Computed values

monoclinic ZnCd7S2Se2Te4 (Pm) was studied in HSE03, where its calculated band gap Eg equals 0.9 eV.